First-principles data

the reaction TaF5(OH2)(g) + e⁻ → TaF4(OH2)(g) + F⁻(g) was studied in B2GP-PLYP-D3(BJ)//ωB97X-D3(BJ) (remark: not checked against measurements), where its thermodynamic threshold (T = 0 K) equals 2.94 eV. Within r2SCAN + Boltzmann transport with a constant mean free path, A15 Ta3Sb (r2SCAN structure) (remark: this method missed its lab check; the bands' parts of the mean Hall coefficient nearly cancel, so unequal scattering could change even its sign) is found to have a weak-field ordinary Hall coefficient at 295 K of 5.68 ×10⁻¹⁰ m³/C. The reaction Cu* + Cl* + Hhfac(g) → Cu(hfac)* + HCl(g) at a top Cu atom (originally bonded to 4 Cl) on CuCl2 (001) surface (1.67 nm² cell) was studied in RPBE//r2SCAN+rVV10 (remark: not checked against measurements; a lower magnetic state may exist; its electronic state is in doubt), where its reaction energy of the ligand's uptake equals 1.48 eV. cubic rocksalt (B1) AlN with magnesium and titanium substituting 4.17% and 4.17% of the cations, respectively (stress-free, one quasi-random Al44Mg2Ti2N48 cell) was studied in DFT-LDA (remark: not checked against measurements), where its a lattice parameter equals 4.031 Å. Within r2SCAN-D4//ωB97X-D3(BJ), the reactant complex (RC) for the addition reaction RuOF4 + NH3 → Ru(NH2)(OH)F4 in the gas phase (singlet) (remark: not checked against measurements) is found to have a ΔH(298 K) relative to separated reactants of -98.7 kJ/mol. A Ga atom (bonded to 4 O; 3.58 Å from the defect) at an O vacancy (charge +2; the missing O was bonded to 2 In and 2 Zn; nearest metals Zn at 2.2 Å, Zn at 2.7 Å, In at 2.9 Å, Ga at 3.1 Å and Ga at 3.1 Å) in amorphous oxide with a metal composition of In:Ga:Zn = 3:1:1 was studied in LAK on r2SCAN geometries (remark: such values missed their lab check; a learned potential made the glass), where its ⁷¹Ga QCC (C_Q) equals 8.1 MHz. Within PBEsol on HSE06 geometries, a complex of a F dopant on a N site and a missing Ga atom (F_N–v_Ga) in GaN (charge 0, spin 1/2, about C1 symmetry, nucleus: N with 4 Ga at 1.95 to 1.96 Å, 2.98 Å from the atom with the most spin) is found to have an a_iso(¹⁴N) of 3.30 MHz, a nitrogen-14 anisotropic hyperfine parameter (A∥ − a)/2 of 2.25 MHz, a ¹⁴N nuclear quadrupole coupling constant of 0.09 MHz and a N↑ − N↓ in the atom's Voronoi cell of 0.042 electrons. Within HSE, interstitial Zn in zinc-blende InSb (F-43m) (with the pure elements as reservoirs) (remark: an unsure finite-size correction; a lower state may be missing; not checked against measurements) is found to have an E_form (E_F at midgap) of 1.26 eV, a favored charge state for the Fermi level at the gap center of 2 e, an energy of formation for net charge +2 with the electron chemical potential at the VBM of 0.90 eV and an energy of formation for net charge +1 with the electron chemical potential at the VBM of 1.08 eV.